zinc-blende MnN was studied in PBEsol, where its density of states within about 0.2 eV of the Fermi level equals 0.578 states/eV per atom, its mean Fermi velocity equals 1.407 10⁵ m/s, its shear modulus (Hill average) equals 21.63 GPa, its Young's modulus (Hill average) equals 63.35 GPa, its elastic constant C11 equals 359.1 GPa and its elastic constant C12 equals 266.5 GPa. Within PBEsol, CoNiP in No. 129 is found to have a density of states within about 0.2 eV of the Fermi level of 0.210 states/eV per atom, a shear modulus (Hill average) of 95.55 GPa, a Young's modulus (Hill average) of 253.1 GPa, an elastic constant C11 of 316.4 GPa, an elastic constant C12 of 191.0 GPa and an elastic constant C13 of 175.4 GPa. Within TASK, CePt2Zn3 in No. 191 (under biaxial strain of -2% in the (0001) plane) is found to have a density of states within about 0.2 eV of the Fermi level of 1.024 states/eV per atom, a spin polarisation near the Fermi level of 58.24 % and a largest spin moment on one atom of 0.645 μB. Co2CuAl3 in No. 123 (+1.5% biaxial strain parallel to (100), zero out-of-plane strain) was studied in AM05, where its density of states within about 0.2 eV of the Fermi level equals 0.437 states/eV per atom, its energy relative to the unstrained cell equals 5.971 meV/atom and its mean in-plane stress, positive in tension equals 5.261 GPa. Within rev-vdW-DF2, B2 PdAl in Pm-3m (+1% uniaxial strain along [111]) is found to have a density of states within about 0.2 eV of the Fermi level of 0.317 states/eV per atom, a mean Fermi velocity of 10.48 10⁵ m/s, an energy relative to the unstrained cell of 0.914 meV/atom and a uniaxial stress, positive in tension of 2.096 GPa. ThCr2Ge2 in No. 139 was studied in PBEsol, where its density of states within about 0.2 eV of the Fermi level equals 0.691 states/eV per atom and its largest spin moment on one atom equals 2.318 μB. Nb2AlC MAX phase in P63/mmc was studied in r2SCAN, where its density of states within about 0.2 eV of the Fermi level equals 0.369 states/eV per atom. RuRhCo2Al4 in I4/mmm (-0.75% biaxial strain in the (001) plane) was studied in r2SCAN, where its density of states within about 0.2 eV of the Fermi level equals 0.239 states/eV per atom, its energy relative to the unstrained cell equals 1.811 meV/atom and its mean in-plane stress, positive in tension equals -3.160 GPa.